cubic Mo (Im-3m), freestanding 1.78 nm thick membrane with (110) surface orientation, made, slab of 8 atomic layers, ordered F adlayer (7.1 atoms/nm²) on the top surface, 300 K, transport along [1-1-1] by r2SCAN (remark: not checked against measurements) -> ballistic Landauer conductance per unit width at μ − E_F = -0.2 eV 23.8 G₀/nm, ballistic Landauer conductance per unit width at μ − E_F = -0.1 eV 24.0 G₀/nm, ballistic Landauer conductance per unit width at μ − E_F = +0.1 eV 23.5 G₀/nm, ballistic Landauer conductance per unit width at μ − E_F = +0.2 eV 25.0 G₀/nm
CH3CN on Al/Ni-terminated NiAl(110) by optB88-vdW//rev-vdW-DF2 (remark: the same calculation in rev-vdW-DF2 missed its lab check on binding energies) -> ΔG_ads (harmonic approximation, 200 °C, 10 Pa) 0.17 eV, ΔG_ads (harmonic approximation, 300 °C, 10 Pa) 0.42 eV, ΔG_ads (harmonic approximation, 400 °C, 10 Pa) 0.67 eV
hydroxylated alpha-phase Al2O3 (0001) with 15.3 × 10¹⁴ bridging OH groups per cm², O atom (in a molecule with no bond to the surface; bonded to H and C; donating an H bond to O) of intact adsorbed HCOOH, adsorbed at an areal density of 0.73/nm² by r2SCAN on r2SCAN+rVV10 geometries -> ground-state q_Bader(O) -1.27 e, final-state partial charge on O from Bader analysis, including the charge of the core hole -0.72 e, ΔN_Bader of the adsorbate (core-hole state minus ground state, overestimates charge transfer) 0.13
amorphous In-Ga oxide (In:Ga = 2:1), O atom (bonded to 3 In and 1 Ga; 2.63 Å from the defect) at interstitial H (charge +1; as a hydroxyl; nearest metals In at 2.4 Å, In at 2.6 Å, In at 2.7 Å, In at 2.7 Å and Ga at 2.9 Å) by r2SCAN (remark: not checked against measurements; a learned potential made the glass; without the cell's charged background, about 0.2 eV higher per unit of positive charge; with the core hole its sign may differ) -> initial-state O 1s binding energy relative to the average for oxygen in the defect-free film 0.07 eV, O 1s binding energy shift in the initial-state approximation, relative to the same atom without the defect 0.07 eV
CN* on Ru(10-15), surface cell area 1.35 nm² by rev-vdW-DF2 (remark: the surface itself rearranges) -> electron work function at a surface coverage of 11.8 nm⁻² 8.28 eV, q_Bader per adsorbate (average, 11.8 nm⁻²) -0.64 e, electron work function at a surface coverage of 14.8 nm⁻² 8.33 eV, q_Bader per adsorbate (average, 14.8 nm⁻²) -0.58 e, electron work function at a surface coverage of 15.5 nm⁻² 8.63 eV, q_Bader per adsorbate (average, 15.5 nm⁻²) -0.58 e
an isolated pair of neutral Cl and Sb atoms, lowest electronic state found, relative to the separate atoms by scalar-relativistic r2SCAN (remark: not checked against measurements) -> two-body interaction energy at 0.25 Å separation 9075.6 eV, two-body interaction energy at 0.3 Å separation 6062.2 eV, two-body interaction energy at 0.35 Å separation 4122.9 eV, two-body interaction energy at 0.4 Å separation 2893.8 eV, two-body interaction energy at 0.45 Å separation 2101.1 eV, two-body interaction energy at 0.5 Å separation 1570.3 eV
SiH4 adsorbed on GaAs(100)-(2×2), ending in As-S pairs, coverage 0.78 per nm², intact by HSE06-D3//r2SCAN+rVV10 (remark: not checked against measurements) -> E_ad (negative values indicate attraction to the surface) -0.41 eV
gas-phase reaction Ru(EtCp)2 → Ru(cyclo[C(CH2)CHCHCHCH])(EtCp) + CH3 by RPBE//PBE0-D3(BJ) (remark: not checked against measurements) -> ΔH_r(T = 298 K) 284.2 kJ/mol
overlayer of SiH on Si-terminated TiSi(210) (b < c < a setting), surface cell area 0.97 nm² by rev-vdW-DF2 -> electron work function at a surface coverage of 1.0 nm⁻² 4.68 eV, q_Bader per adsorbate (average, 1.0 nm⁻²) -0.37 e, electron work function at a surface coverage of 4.1 nm⁻² 4.44 eV, q_Bader per adsorbate (average, 4.1 nm⁻²) -0.20 e, electron work function at a surface coverage of 6.2 nm⁻² 4.71 eV, q_Bader per adsorbate (average, 6.2 nm⁻²) -0.22 e
In-Ga-Zn oxide (amorphous, 1:1:2 metal atomic ratio), O atom (bonded to 2 Ga and 1 Zn; 3.53 Å from the defect) at an O vacancy (charge 0; the missing O was bonded to 2 Ga and 1 Zn; nearest metals Ga at 1.5 Å, Ga at 1.8 Å, Ga at 3.2 Å, Zn at 3.3 Å and Zn at 3.4 Å) by HSE06 on r2SCAN geometries (remark: such values missed their lab check; a learned potential made the glass; includes a lasting rearrangement of the glass) -> nuclear quadrupole coupling constant C_Q of ¹⁷O 6.68 MHz
tetragonal AlTiN2 (I4_1/amd), F_i diffusion, parallel to [001], the direction of highest diffusivity, in 1 bar HF + 1 bar H2, treated as a dilute solid solution with no compound phases, at equilibrium F replaces one N and pushes it off its site by r2SCAN + harmonic transition-state theory (remark: not checked against measurements; reaching this path from the most stable site may cost more) -> log₁₀[Φ/(atoms m⁻¹ s⁻¹)] at 100 °C -57.8, log₁₀[Φ/(atoms m⁻¹ s⁻¹)] at 400 °C -24.2, log₁₀[Φ/(atoms m⁻¹ s⁻¹)] at 800 °C -8.6
gas-phase ion-pair formation e⁻ + InH(OtBu) → InH⁻ + OtBu⁺ (rearranged) + e⁻ by r2SCAN-D4//ωB97X-D3(BJ) (remark: not checked against measurements) -> E_th (thermochemical, 0 K) 7.48 eV
scandium-doped ZrO2 in the polar Pca2_1 phase, Sc on 6.25% of cation sites with compensating V_O on 1.56% of O sites, (111) epitaxial film, biaxial strain of +2%, alloy modelled by one Zr30Sc2O63 SQS, spatially uniform switching by oxygen transit through the metal planes, via Pbcm by LDA (remark: not checked against measurements) -> transition-state energy for polarization switching, relative to the initial polar state 149.5 meV per formula unit, energy of the switched state relative to the initial state, with the dopant sites unchanged -3.4 meV per formula unit, P_s along c (ΔP/2) 69.8 μC/cm2
antipolar Pbca phase of Hf0.5Zr0.5O2 with Ga substituted on 6.25% of the cation sites and 1.56% of the O sites vacant for charge compensation, -3% biaxial strain relative to the polar phase's (111) plane, lowest-energy orientation for this phase, one Hf15Zr15Ga2O63 SQS cell by r2SCAN+rVV10 -> average Bader charge per Ga atom 2.01 e, average Bader charge per Hf atom 2.72 e, average Bader charge per Zr atom 2.68 e, average Bader charge per O atom -1.35 e
7-atomic-layer N-terminated rock-salt TiN(111) interlayer between two C11b-type MoSi2(110) slabs, stack listed bottom to top, 3:7:3 surface unit cells, maximum strain 0.8%, twist between close-packed rows of successive crystals 19° then 19° by r2SCAN + Landauer transport (remark: this method missed its lab check on sharp joins of pure metals; an idealized interface; sensitive to the cell, as the crystal has few channels) -> RA product 13.8 fΩ m², mean electron reflection probability 61.2 %, G/A (Landauer) 0.04425 ×10¹⁵ S/m²
HBr/a-InGaZnO4 (coverage 0.9 nm⁻², clean starting surface), 1.16 nm² surface cell by r2SCAN+rVV10 (remark: one patch of a glass that a learned potential made) -> mean net atomic charge (Bader) of added H with 1 O neighbors 0.62 e, d_H-O (avg.), added H bound to 1 O 0.982 Å
wurtzite-type Ga0.75Sc0.25N with lanthanum substituted on 8.33% of the cation sites, zero pressure, one Ga32Sc12La4N48 SQS, single-domain state by r2SCAN (remark: not checked against measurements) -> elastic modulus C11 249 GPa, elastic modulus C12 132 GPa, elastic modulus C13 109 GPa, elastic modulus C33 224 GPa, elastic modulus C44 66 GPa
rearranged form of amorphous Si3N4 with NH2 and NH, one impact of a neutral 25 eV Ar atom, incident along the normal, on a line that passes 1.32 Å from N 3.1 Å below the top and 1.86 Å from N 2.8 Å below the top, slab at 0 K by r2SCAN molecular dynamics (remark: one trajectory, not a mean; a learned potential made the glass) -> peak depth of the impinging Ar relative to the slab's highest atom (negative on the vacuum side) 2.56 Å, shortest distance reached between the projectile and any hydrogen atom 2.01 Å, shortest distance reached between the projectile and any nitrogen atom 1.90 Å, shortest distance reached between the projectile and any silicon atom 1.62 Å, largest recoil energy imparted to any one silicon atom of the target 3.20 eV, largest recoil energy imparted to any one nitrogen atom of the target 3.28 eV
electron-induced dipolar dissociation of gaseous WFCl5 into Cl⁻ and WFCl4⁺ by B2GP-PLYP-D3(BJ)//ωB97X-D3(BJ) (remark: not checked against measurements) -> E_th (thermochemical, 0 K) 7.35 eV
oxygen-vacancy–nitrogen complex near the interface of an amorphous HfO2 film on amorphous InGa3Zn2O8, 2.5 Å into the a-InGa3Zn2O8 from interface 1 by HSE06 (remark: one site in one model) -> total spin magnetic moment (q = -1) 0.00 μ_B, minimum bond length at the N atom (N–Ga bond), charge state -1 1.844 Å, intrinsic atomic orbital charge, N atom, q = -1 -1.08 e
the reaction Ni(iPr-dad)2* → Ni(CH3CH(CH3)NCHCNCH(CH3)CH3)(iPr-dad)* + H* on Si-terminated NiSi2(111), iPr-dad: 1,4-diisopropyl-1,4-diazabutadiene by RPBE//rev-vdW-DF2 (remark: the reactant is unbound in this method, so this means little) -> E_a from the adsorbed reactant 1.23 eV
nitrogen substituting for oxygen in amorphous indium zinc oxide with In:Zn = 2:1, E_F = E_C, relative to ½N2 and ½O2, O site with In neighbors at 2.05, 2.10, 2.20 and 2.34 Å in the pristine host by r2SCAN (remark: a learned potential made the glass; not checked against measurements, and a related check on crystals missed; one site in one model; in a larger cell the conduction band may take its electrons) -> defect formation energy, q = -1 5.47 eV
OH-terminated amorphous SiO2 (4.1 OH nm⁻²), Hf atom (in ClHf; bonded to Cl, and to 3 O of the surface) of the adsorbed product of the step O-H* + (O)2HfCl2* → (O)3HfCl* + HCl (earlier: HfCl4 binds at O-H and loses Cl as HCl, then the grafted group loses Cl as HCl to another O-H), adsorbed at an areal density of 0.69/nm² by HSE06 ΔSCF on r2SCAN+rVV10 geometries (remark: its lab check passed, but had no case like this; one small patch, and a learned potential made the glass; the surface is metastable, as it has a lower form; its calibration, in a metal, may not carry over; the product may have lower forms; less sure for a transition metal in a compound) -> Hf 4f7/2 XPS binding energy referred to the vacuum level of the surface before adsorption and calibrated to a single measured peak 23.28 eV
Nb(110) with 3.3 F/nm² on the terrace, etch step *NbO + *F → NbOF(g) (the Nb is an adatom, and takes F from the terrace), 1.23 nm² surface cell by r2SCAN+rVV10 (remark: not checked against measurements) -> activation energy E_a 0.57 eV, activation energy of the reverse reaction, measured from the adsorbed products 0.32 eV
o-ZrO2 (Pca21) with 6.25 cation % Y filled layer by layer into adjacent cation planes stacked along [001] and compensating vacancies at 1.56% of the O positions, Zr30Y2O63 cell at its equilibrium lattice parameters by LDA -> lattice parameter a 5.199 Å, b 5.040 Å, c lattice parameter 5.066 Å
hafnon (HfSiO4), complex formed by a H interstitial defect and a H interstitial defect, charge -1, spin 1/2, about C2 symmetry, nucleus: Hf with 8 O at 2.11 to 2.31 Å, 3.1 Å from the atom with the most spin, mean of 2 alike by DD-PBE0 on HSE06 geometries (remark: this charge is never the stable one; the isotropic part lacks core polarization) -> ¹⁷⁷Hf Fermi contact hyperfine interaction 6.92 MHz, axial hyperfine constant b of hafnium-177 with A∥ = a + 2b 0.31 MHz
gaseous BCl2(OiPr), name: dichloro(isopropoxy)borane by ωB97M-V without VV10//ωB97X-D3(BJ) (remark: not checked against measurements) -> α_iso (static, electronic) 12.5 Å3
H-covered Si0.5Ge0.5(001)-2×1, strained to the lattice of Si (−2.0%), reaction SiH4(g) + H* → SiH3* + H2(g) (exchange with a surface group; the molecule's Si atom gives one of its own H atoms to the leaving group, and takes the surface's) at a surface Si atom, 2.36 nm² cell by rev-vdW-DF2//r2SCAN+rVV10 (remark: not checked against measurements; one random arrangement of the alloy) -> barrier height referenced to the adsorbed state 2.28 eV, apparent barrier referenced to separated reactants 2.08 eV, reverse reaction barrier relative to the adsorbed product state 2.33 eV, energetic span δE, max(E_j − E_i) with state j after state i, desorption included 2.28 eV
glassy phosphosilicate network of composition Si32P4O74 with 0.125 P atoms per Si, reaction Si-O + H2O → Si-OH + H-O of one molecule with one Si-O bond, at a typical Si–O–Si linkage of 148°, breaking bond 1.62 Å, target Si bonded to 4 O, leaving O to 2 Si by r2SCAN on r2SCAN+rVV10 geometries (remark: not checked against measurements; the glass is a bond-switching model) -> insertion energy of the intact molecule from the gas phase to a site beside the bond in the empty glass -0.05 eV
polar orthorhombic (Pca21) ZrO2 with Si on 6.25% of the cation sites and Ce on 6.25% of the cation sites, stress-free, one quasi-random Zr28Si2Ce2O64 cell, single domain, axis 1 the long one and 3 along the polarization as counted from fluorite by PBEsol (remark: not checked against measurements) -> e33 -1.75 C/m2, e31 -1.86 C/m2, e32 -1.91 C/m2, e15 -0.24 C/m2, e24 1.39 C/m2
gaseous GaCl2(OSiH3)⁻, doublet, anion of: dichloro(siloxo)gallium by ωB97X-D3(BJ) -> ZPVE 0.856 eV, lowest harmonic vibrational wavenumber 30 cm-1, highest harmonic frequency 2200 cm-1
bare Cu(111), reaction HfCp(NMe2)3 → C11H22HfN3* + H* (by C-H scission; HfCp(NMe2)3 = (cyclopentadienyl)tris(dimethylamido)hafnium) at a full inhibitor layer of 2,2,6,6-tetramethyl-3,5-heptanedione (enol) (bound by Hthd → C11H19O2* + ½ H2; 1.3 per nm²), less one molecule per cell,, 1.48 nm² cell, gas at 10 Pa by transition-state theory on optB88-vdW//r2SCAN+rVV10 (remark: not checked against measurements; a product has no bond to the surface, and might desorb; assumes that the H is carried off; the inhibitors move aside, over an unknown barrier; with estimated vibrations) -> log10(net TOF / s⁻¹) at 150 °C, without competing reactions 4.1, log10(net TOF / s⁻¹) at 250 °C, without competing reactions 4.1, log10(net TOF / s⁻¹) at 350 °C, without competing reactions 3.9